DFT results

1. tetragonal ThSb3N (P4/nmm): r2SCAN+rVV10 density ρ 7.98 g/cc, signed distance to the hull of all other phases (positive above) 71 meV/atom, atomization energy per atom 4.73 eV/atom, DOS at the Fermi level 0.29 per eV per atom
2. tetragonal Cu4LaCsAs4 (P4/mmm): r²SCAN density ρ 6.45 g/cc, signed distance to the hull of all other phases (positive above) 40 meV/atom, atomization energy per atom 3.69 eV/atom, DOS at the Fermi level 0.45 per eV per atom
3. CaGdTl2 (P4/mmm): r²SCAN density ρ 8.97 g/cc, signed distance to the hull of all other phases (positive above) 14 meV/atom, DOS at the Fermi level 0.47 per eV per atom
4. Cs3YRu4Si2P2 (P4/nmm): r2SCAN+rVV10 density ρ 4.15 g/cc, signed distance to the hull of all other phases (positive above) 0 meV/atom, atomization energy per atom 4.92 eV/atom, DOS at the Fermi level 0.37 per eV per atom
5. monoclinic YBa31O31N (C2/m): GGA-PBEsol density ρ 6.14 g/cc, signed distance to the hull of all other phases (positive above) 21 meV/atom
6. orthorhombic Rh3OsW2 (Pmn2_1): r²SCAN density ρ 16.70 g/cc, signed distance to the hull of all other phases (positive above) 45 meV/atom, atomization energy per atom 6.90 eV/atom, DOS at the Fermi level 0.65 per eV per atom
7. triclinic NiN2O6 (P-1): r2SCAN+U+rVV10 density ρ 3.15 g/cc, signed distance to the hull of all other phases (positive above) 30 meV/atom
8. tetragonal Mo2NbO6 (P4_2/mnm): r²SCAN density ρ 6.10 g/cc, signed distance to the hull of all other phases (positive above) 56 meV/atom, atomization energy per atom 6.14 eV/atom
9. orthorhombic Ru3Ti2Sc (Cmmm): r²SCAN density ρ 8.19 g/cc, signed distance to the hull of all other phases (positive above) 11 meV/atom, atomization energy per atom 6.14 eV/atom, DOS at the Fermi level 0.29 per eV per atom
10. CsMo3As3 (P63/m): r²SCAN density ρ 5.72 g/cc, signed distance to the hull of all other phases (positive above) 117 meV/atom, atomization energy per atom 4.02 eV/atom, DOS at the Fermi level 0.70 per eV per atom
11. cubic NiMg6O8 (Fm-3m): r2SCAN+U density ρ 3.82 g/cc, signed distance to the hull of all other phases (positive above) -15 meV/atom
12. triclinic W22V3Al15O96 (P1): r²SCAN density ρ 4.90 g/cc, signed distance to the hull of all other phases (positive above) 39 meV/atom, atomization energy per atom 6.36 eV/atom
13. Ba5IrPtIn (Ima2): r²SCAN density ρ 6.70 g/cc, signed distance to the hull of all other phases (positive above) 14 meV/atom, atomization energy per atom 3.68 eV/atom, DOS at the Fermi level 0.29 per eV per atom
14. B11N10 (P2/m), no spin: r²SCAN density ρ 2.14 g/cc, atomization energy per atom 6.73 eV/atom
15. CuAl3As2Se2 (P-4m2): r²SCAN density ρ 4.22 g/cc, signed distance to the hull of all other phases (positive above) 10 meV/atom, atomization energy per atom 3.86 eV/atom
16. orthorhombic Li2PO2N (Cmc2_1): r²SCAN density ρ 2.65 g/cc, atomization energy per atom 4.89 eV/atom
17. orthorhombic Ni2TaSe2 (Pnma): r2SCAN+rVV10 density ρ 8.85 g/cc, signed distance to the hull of all other phases (positive above) 17 meV/atom, atomization energy per atom 5.28 eV/atom, DOS at the Fermi level 0.55 per eV per atom
18. triclinic BiTeSe (P-1): r2SCAN+rVV10 density ρ 7.09 g/cc, atomization energy per atom 2.86 eV/atom
19. rhombohedral BaCeO3 (R-3c): r2SCAN+U density ρ 6.29 g/cc, signed distance to the hull of all other phases (positive above) -36 meV/atom [observed: BaCeO3 (tetragonal perovskite): density 6.363 g/cm³ (theoretical density)]
20. monoclinic Hf3InS6 (Cm): r2SCAN+rVV10 density ρ 5.50 g/cc, signed distance to the hull of all other phases (positive above) 47 meV/atom, atomization energy per atom 5.70 eV/atom, DOS at the Fermi level 0.28 per eV per atom
21. tetragonal Al8Cu4Hf (I4/mmm): r²SCAN density ρ 5.76 g/cc, signed distance to the hull of all other phases (positive above) 48 meV/atom, atomization energy per atom 4.15 eV/atom, DOS at the Fermi level 0.27 per eV per atom
22. Li3La3Ni2Ge (P-62m): r²SCAN density ρ 5.48 g/cc, signed distance to the hull of all other phases (positive above) 69 meV/atom, atomization energy per atom 3.61 eV/atom, DOS at the Fermi level 0.61 per eV per atom
23. cubic Be12Zn4Se15 (I-43m): r2SCAN+rVV10 density ρ 4.69 g/cc, signed distance to the hull of all other phases (positive above) 45 meV/atom, atomization energy per atom 3.87 eV/atom
24. fcc Ca (Fm-3m): r2SCAN+rVV10 density ρ 1.56 g/cc, atomization energy per atom 2.21 eV/atom, DOS at the Fermi level 1.244 per eV per atom [observed: density 1.54 g/cm³ (cubic), cohesive energy 178 kJ/mol, or 1.84 eV per atom (heat of atomization)]
25. rhombohedral Mo4Ti3 (R-3m): r²SCAN density ρ 7.92 g/cc, signed distance to the hull of all other phases (positive above) 28 meV/atom, atomization energy per atom 5.33 eV/atom, DOS at the Fermi level 1.19 per eV per atom
26. triclinic Ti4CrCo8Si16O51 (P1): r2SCAN+U+rVV10 density ρ 2.90 g/cc, signed distance to the hull of all other phases (positive above) 120 meV/atom
27. hexagonal Ga6Ba7C36 (P-62m): r²SCAN density ρ 4.02 g/cc, signed distance to the hull of all other phases (positive above) -2 meV/atom, atomization energy per atom 6.42 eV/atom, DOS at the Fermi level 0.26 per eV per atom
28. orthorhombic Sn3FeMn2 (Cmmm): r²SCAN density ρ 7.47 g/cc, signed distance to the hull of all other phases (positive above) 18 meV/atom, atomization energy per atom 3.50 eV/atom, DOS at the Fermi level 0.38 per eV per atom
29. hexagonal Ba2N (P6_3mc): r2SCAN+rVV10 density ρ 4.60 g/cc, signed distance to the hull of all other phases (positive above) -22 meV/atom, atomization energy per atom 3.72 eV/atom, DOS at the Fermi level 0.63 per eV per atom
30. Be2Sn3Se3S3Cl4 (P-1): r²SCAN density ρ 3.35 g/cc, signed distance to the hull of all other phases (positive above) 20 meV/atom, atomization energy per atom 3.50 eV/atom
31. trigonal Ta4Ca5O15 (P-3m1): r²SCAN density ρ 6.33 g/cc, atomization energy per atom 6.78 eV/atom
32. tetragonal Ga2ZnSiAs4 (P-42m): r²SCAN density ρ 5.01 g/cc, atomization energy per atom 3.26 eV/atom